LAK on r2SCAN geometries gives an O atom (bonded to 3 In and 1 Ga; 3.04 Å from the defect) at interstitial H (charge -1; as H on metal; nearest metals In at 1.8 Å, In at 2.0 Å, In at 3.0 Å, In at 3.4 Å and Ga at 3.5 Å) in amorphous In-Ga oxide (In:Ga = 2:1) (remark: such values missed their lab check; a learned potential made the glass; usually not the lowest form at this charge; includes a lasting rearrangement of the glass; the sign means little, as η is near 1) a nuclear quadrupole coupling constant C_Q of ¹⁷O of -1.36 MHz.
HSE06 on r2SCAN geometries gives an O atom (bonded to 2 In and 1 Ga; 3.06 Å from the defect) at an O vacancy (charge 0; the missing O was bonded to 3 In and 1 Ga; nearest metals In at 1.7 Å, In at 2.0 Å, Ga at 2.4 Å, In at 2.7 Å and In at 3.6 Å) in amorphous ternary oxide containing indium and gallium in a mole ratio of 3 to 1 (remark: such values missed their lab check; a learned potential made the glass) a nuclear quadrupole coupling constant C_Q of ¹⁷O of 5.00 MHz.
LAK on r2SCAN geometries gives an O atom (bonded to 1 Ga and 2 Zn; 2.98 Å from the defect) at interstitial H (charge -1; as H on metal; nearest metals Zn at 1.7 Å, Zn at 1.7 Å, Zn at 2.8 Å, Zn at 3.1 Å and Ga at 3.2 Å) in amorphous ternary oxide containing gallium and zinc in a mole ratio of 1 to 1 (remark: such values missed their lab check; a learned potential made the glass; usually not the lowest form at this charge; the sign means little, as η is near 1) a nuclear quadrupole coupling constant C_Q of ¹⁷O of 4.10 MHz.
HSE06 on r2SCAN geometries predicts that an O atom (bonded to 1 In and 3 Zn; 3.64 Å from the defect) at an O vacancy holding one H (charge +1; as H on metal; the missing O was bonded to 1 In and 3 Zn; nearest metals Zn at 1.9 Å, Zn at 1.9 Å, In at 2.4 Å, Zn at 2.8 Å and In at 3.0 Å) in amorphous ternary oxide containing indium and zinc in a mole ratio of 1 to 2 (remark: such values missed their lab check; a learned potential made the glass; includes a lasting rearrangement of the glass) has a nuclear quadrupole coupling constant C_Q of ¹⁷O of -1.92 MHz.
HSE06 on r2SCAN geometries predicts that an O atom (bonded to 3 Ga at 1.87 to 1.98 Å) in amorphous ternary oxide containing gallium and zinc in a mole ratio of 5 to 1 (defect-free, quenched sample 6) (remark: such values missed their lab check; a learned potential made the glass) has a nuclear quadrupole coupling constant C_Q of ¹⁷O of 4.59 MHz.
HSE06 on r2SCAN geometries gives an O atom (bonded to 1 In and 2 Ga; 3.71 Å from the defect) at interstitial H (charge -1; as a hydroxyl; nearest metals Ga at 2.5 Å, Zn at 2.7 Å, In at 2.7 Å, Ga at 3.0 Å and In at 3.0 Å) in amorphous phase of In-Ga-Zn-O with 1:4:1 cation stoichiometry (remark: such values missed their lab check; a learned potential made the glass; it may ionize in a larger cell; metals trap two of the electrons, and in HSE06 such forms are almost never as stable as charge +1; includes a lasting rearrangement of the glass) a nuclear quadrupole coupling constant C_Q of ¹⁷O of 5.50 MHz.
HSE06 on r2SCAN geometries predicts that an O atom (bonded to 3 Ga; 3.00 Å from the defect) at an O vacancy holding one H (charge +1; as H on metal; the missing O was bonded to 2 Ga and 1 Zn; nearest metals Ga at 1.7 Å, Zn at 1.8 Å, Ga at 3.0 Å, Zn at 3.3 Å and Ga at 3.5 Å) in amorphous Ga-Zn oxide (Ga:Zn = 2:1) (remark: such values missed their lab check; a learned potential made the glass) has a nuclear quadrupole coupling constant C_Q of ¹⁷O of 4.59 MHz.
HSE06 on r2SCAN geometries predicts that an O atom (bonded to 1 In and 3 Zn at 2.01 to 2.18 Å) in amorphous ternary oxide containing indium and zinc in a mole ratio of 1 to 3 (defect-free, quenched sample 5) (remark: such values missed their lab check; a learned potential made the glass) has a nuclear quadrupole coupling constant C_Q of ¹⁷O of -3.10 MHz.